Simulation summary

Calculations on Ba2O2SeTeZn2 (P3m1) with r²SCAN with spin–orbit coupling yield a n_i(600 K) of 1.9e+14 cm^-3 and a n_i(900 K) of 1.7e+16 cm^-3.
Calculations on Bi2Sn4Se7 (C2/m) with r²SCAN with spin–orbit coupling (remark: The undoped crystal's own electrons and holes change the coefficient by 10 μV/K or more up to 10²⁰ per cm³ at 300 K, up to 10²⁰ at 600 K and up to 10²¹ at 900 K, and the second set's often at heavier doping and lower temperature too. Those values, of which some even have their sign reversed, hang on the overlap, and on giving electrons and holes the same relaxation time. r2SCAN can close a real gap. HSE06 gives these bands no gap) yield a n_i(300 K) of 3.8e+19 cm^-3, a n_i(600 K) of 1.2e+20 cm^-3 and a n_i(900 K) of 2.2e+20 cm^-3.
With r²SCAN with spin–orbit coupling, we obtain for MgAu2O4 (magnesium gold oxide) (I41/a) a n_i(900 K) of 1.6e+16 cm^-3.
Calculations on SrMgGe (strontium magnesium germanide) (Pnma) with r²SCAN with spin–orbit coupling (remark: The undoped crystal's own electrons and holes change the coefficient by 10 μV/K or more up to 10¹⁹ per cm³ at 600 K and up to 10²⁰ at 900 K, and the second set's often at heavier doping and lower temperature too. Those values, of which some even have their sign reversed, hang on the gap, and on giving electrons and holes the same relaxation time. r2SCAN usually makes a gap too narrow. HSE06 gives these bands a gap of 0.35 eV) yield a n_i(300 K) of 5.3e+16 cm^-3, a n_i(600 K) of 3e+18 cm^-3 and a n_i(900 K) of 1.9e+19 cm^-3.